ordered K2Si0.5Ge0.5P2 (space group I222) was studied in r²SCAN, where its longest Ge–X distance (X = first-shell neighbor) equals 2.347 angstrom.